Simulation summary

Within r2SCAN, a Ga atom (bonded to 4 O; 3.28 Å from the defect) at interstitial H (charge -1; as H on metal; nearest metals Ga at 1.5 Å, Ga at 3.3 Å, Zn at 3.3 Å, Ga at 3.3 Å and Ga at 3.4 Å) in amorphous oxide of Ga and Zn in the atomic ratio 2:1 (remark: not checked against measurements; a learned potential made the glass; usually not the lowest form at this charge; includes a lasting rearrangement of the glass; without the cell's charged background, about 0.2 eV higher per unit of positive charge; with the core hole its sign may differ) is found to have an initial-state ΔBE(Ga 1s) vs. the Ga mean in the defect-free film of -0.30 eV and an initial-state Ga 1s core-level binding energy shift relative to the same atom in the defect-free structure of -0.01 eV.